Sr2YSbO6 [R-3, #148], (11-20) surface, 11.7 Å thick / HISS / ionisation energy 7.19 eV
MgBeZn2O4 [I-42m, #121], (100) surface, 8.8 Å thick / PBEsol / ionisation energy 6.22 eV
MgCu2Se2 [R-3m, #166], (11-20) surface, 3.9 Å thick / HSE06 / ionisation energy 5.59 eV
RaAg2SnSe4 [I222, #23], (010) surface, 11.3 Å thick / HSE06 / ionisation energy 5.88 eV
LaOAt, neutral oxygen vacancy (VO) in a sheet, 24-atom supercell / PBEsol / ionisation energy 3.66 eV
Ag2H2F5 [Immm, #71], (100) surface, 7.1 Å thick / OFR2 / ionisation energy 6.96 eV
Cd5S3SeTe [Imm2], (100) surface, 6.4 Å film / r2SCAN / ionisation energy 5.52 eV
ordered Ga0.6Al0.4As [I-4m2, #119], (100) surface, 8.0 Å thick / HSE06 / ionisation energy 5.59 eV